Calculated properties

CdLiCsTe2 (100) (No. 119), 11.5 Å thick; PBEsol; electron affinity χ: 3.00 eV
Zr7C3N4 (No. 12); r2SCAN; mean density of states in a window of roughly ±0.4 eV centred on EF: 0.251 states/eV per atom